Crystal & Case & Theory & Remark & Result \\
\hline
hexagonal lanthanum oxide & substitutional zirconium impurity at the lanthanum site complexed with the oxygen self-interstitial, charge 0, spin 1/2, about Cs symmetry, nucleus: La with 7 O at 2.33 to 2.91 Å, 5.29 Å from the atom with the most spin & hybrid DFT (HSE06) & this charge is never the stable one; the isotropic part lacks core polarization & isotropic hyperfine constant a$_{iso}$ of ¹³⁹La -5.72 MHz; lanthanum-139 axial hyperfine parameter b (with A∥ = a + 2b) 0.43 MHz \\
CH3 adsorbed on Al-terminated D023-ZrAl3(110) & - & detailed balance with unit sticking on r2SCAN+rVV10//rev-vdW-DF2 & the same calculation in rev-vdW-DF2 missed its lab check on binding energies & log10(k$_{d}$/s⁻¹) for desorption at 200 °C -5.0; log10(k$_{d}$/s⁻¹) for desorption at 300 °C -1.5; log10(k$_{d}$/s⁻¹) for desorption at 400 °C 1.0 \\